Compound, System, Method, Weight of H-centered 1s orbitals in the vertical-ionization hole orbital [%], Weight of Ti-centered 3d orbitals in the vertical-ionization hole orbital [%], Weight of C-centered 2p orbitals in the vertical-ionization hole orbital [%], Weight of Ti-centered 4s orbitals in the vertical-ionization hole orbital [%], Root-mean-square (RMS) radius of the orbital from which the electron is removed in vertical ionization [Å]
gaseous TiH(vinyl)3, name: hydridotrivinyltitanium, ωB97M-V//ωB97X-D3(BJ), 52, 24, 15, 6, 1.8